Calculated properties

Neutral In on the Ba site (In_Ba) in In3ZnBa (#107) (25-atom simulation cell, with respect to the elemental phases) was studied in MS0 (remark: doubtful: it includes the strain energy of another functional's geometry), where its formation energy equals 2.95 eV.